Computed values

compound & space group & case & functional & substitution energy [eV] \\
\hline
ordered Hf$_{0.5}$Zr$_{0.5}$Zn & No. 123 & niobium at the zirconium position, site fraction 1/8 & r²SCAN & 0.87 \\